We ran PBEsol on Re substituting for Ru at an ⟨a⟩-type edge dislocation on the prismatic plane in Ru (P6₃/mmc) (Burgers vector b = 1/3⟨11-20⟩, dislocation line ∥ [0001], glide plane (11̄00), defect spacing along the line 8.5 Å) and found that its distance from Re to its nearest atom (at the core) is 2.55 Å, its Löwdin charge of Re (at the core) is 0.24 e, its distance of its best site from the core's centre is 3.4 Å and its excess Voronoi volume of its best site in the clean core is 9.2 %.